Computed values

| compound | system | theory | remark | electric quadrupole coupling constant C_Q of the O-17 nucleus [MHz] |
|---|---|---|---|---|
| low-density a-InGaZnO4 (ρ = 5.53 g/cm³) | O atom (bonded to 1 In, 1 Ga and 1 Zn; to 2 In, 1 Ga and 1 Zn without the defect; 2.95 Å from the defect) at an O vacancy (charge +2; the missing O was bonded to 1 In and 2 Ga; nearest metals In at 2.3 Å, Ga at 2.5 Å, Zn at 2.9 Å, Ga at 3.1 Å and Ga at 3.5 Å) | LAK on r2SCAN geometries | such values missed their lab check; a learned potential made the glass | 3.62 |